Task: estimate the DFT (r2SCAN) result for CsTh2Al4Si6 (P-3m1).
Answer: net magnetic moment μ 0.0 μB/atom

Task: estimate the DFT (r2SCAN) result for Sr5Sn2IF (I4/mcm).
Answer: net magnetic moment μ 0.0 μB/atom